{"compound": "wurtzite gallium arsenide", "system": "level: amset-hse06, length: 16, thickness: 5, oxide: 1, gates: 2, supply: 0.7, off: -8", "method": "HSE", "min(1/τ_POP,e, 1/τ_POP,h) [per ps]": 5.5}